## tetragonal AgGaS2(101) covered by anticotunnite Cs2S(001), coincidence cell 2
r²SCAN+rVV10 results
interfacial work of separation: 0.731 J m⁻²
shortest distance across the interface: 2.21 Å
interface dipole: -2.56 eV

## α-CaF2(111) deposited on rhombohedral MoS2(0001)
r²SCAN+rVV10 with HSE06 band edges results
barrier height for holes going from CaF2 to MoS2: -4.16 eV
barrier height for electrons going from MoS2 to CaF2: 3.92 eV

## rutile-type CoF2(100) covered by orthorhombic Sr2Ta2O7(010)
r²SCAN+rVV10 results
interfacial work of separation: 0.892 J m⁻²
shortest distance across the interface: 2.07 Å
interface dipole: -1.42 eV

## La2SiO5(−101) with a TiN(001) overlayer
r²SCAN+rVV10 with HSE06 band edges results
ΦBn: 1.73 eV

## Fm-3m Na2O(110) on Fd-3m Si(110), fit 4
r²SCAN+rVV10 results
interfacial work of separation: 2.07 J m⁻²
shortest distance across the interface: 1.70 Å
interface dipole: -4.05 eV

## TiO2-ended BaTiO3(001) with a Pb(001) overlayer
r²SCAN+rVV10 results
remark: this method failed a lab check: a work of adhesion's change between two substrates
interfacial work of separation: 0.610 J m⁻²
work of adhesion (capped at twice the metal surface energy): 0.607 J m⁻²
wetting angle θ: 72.4 °

## hexagonal PbI2(0001) [4H polytype] covered by hexagonal YGa2(11-20)
r²SCAN+rVV10 results
remark: this method failed a lab check: work of separation
interfacial work of separation: 0.389 J m⁻²

## cubic Cu3TaSe4(110) covered by cubic SiC2N4(110)
r²SCAN+rVV10 results
interfacial work of separation: 0.197 J m⁻²
shortest distance across the interface: 1.91 Å
interface dipole: -0.165 eV